Calculated properties

[optB88-vdW] C₆H₁₀Br₂N₂Pt (space group P2₁/c), under 4 GPa (remark: doubtful): mean electron effective mass = 5.73 m_e
[DFT-r2SCAN] Li9NO3 (space group Pm-3m): mean electron effective mass = 0.46 m_e
[DFT (LDA)] BiN₉ (space group R3̄): mean electron effective mass = 2.83 m_e
[r2SCAN+D3(BJ)] argon (Ar) (space group Fm3̄m), under 4 GPa: mean electron effective mass = 0.48 m_e; vs measured: Ar (solid, Fm-3m) at ambient pressure: electron mass 0.45 m_e (from Wannier series of methyl iodide impurity, impurity absorption spectra)
[DFT-PBEsol] Lu₂OS₂ (space group P2₁/c), under 10 GPa: mean electron effective mass = 1.15 m_e
[LAK] Hf₂PtS₂Se₄ (space group Cm): mean electron effective mass = 1.43 m_e
[GLLB-SC] ScGe₃O₆H₃ (space group R3m): mean electron effective mass = 0.95 m_e
[DFT-PBEsol] MgAg2SnS4 (space group I222): mean electron effective mass = 0.43 m_e
[r2SCAN+D3(BJ)-ATM] Y3NbO7 (space group Pnma) (remark: doubtful): mean electron effective mass = 2.10 m_e
[DFT-r2SCAN] MgMn₂Hg₂Te₅ (space group Cm): mean electron effective mass = 0.08 m_e
[optB88-vdW] CdZn₄S₃Te₂ (space group Imm2): mean electron effective mass = 0.10 m_e
[DFT-r2SCAN] LaCuO₃ (space group Ama2): mean electron effective mass = 2.57 m_e
[DFT-PBEsol] Li₃PTe₂S₂ (space group Pc) (remark: doubtful): mean electron effective mass = 0.92 m_e
[DFT-r2SCAN] Cs₂BaCdAs₂ (space group I4mm): mean electron effective mass = 0.19 m_e
[DFT (LDA)] rutile SnO2 (space group P42/mnm), -1.5% biaxial strain in the (100) plane: mean electron effective mass = 0.21 m_e; vs measured: unstrained SnO2 (P42/mnm): electron mass 0.3 m_e (density-of-states)
[GAM] BiCuO₂ (space group R3̄m): mean electron effective mass = 0.46 m_e
[DFT-HSE06] Zn₃P₂O₈ (space group P1̄), ε_[010] = -0.75%, uniaxial: mean electron effective mass = 0.44 m_e
[DFT-r2SCAN] Mg₂SnZnO₄ (space group P2/m), under 8 GPa: mean electron effective mass = 0.43 m_e
[rVV10] C₂₄H₂₀Si (space group P4̄2₁c), under biaxial strain of +0.5% in the (110) plane (remark: doubtful: the cell isn't fully relaxed): mean electron effective mass = 1.75 m_e
[DFT-HSE06] 36H-carborundum, under biaxial strain of -2.25% in the (0001) plane: mean electron effective mass = 0.52 m_e; vs measured: unstrained SiC (α, P63mc): electron mass 0.6 m_e (averaged effective mass)
[GLLB-SC] cadmium(II) telluride (CdTe) (space group P4₂/mnm), applied [001]–[110] shear of +1.12%: mean electron effective mass = 0.10 m_e; vs measured: unstrained CdTe (zincblende, F-43m): electron mass 0.096 m_e (298 K)
[DFT-PBEsol] Mg₃ZnTi₂Si₂O₁₂ (space group P1) (remark: doubtful): mean electron effective mass = 3.52 m_e
[DFT-r2SCAN] lanthanum yttriate (LaYO₃) (space group Imma), under biaxial strain of +2% in the (100) plane: mean electron effective mass = 0.75 m_e
[HSE06+D3(BJ)] C8H12P4 (space group P-1), at 1.5 GPa (remark: doubtful): mean electron effective mass = 1.47 m_e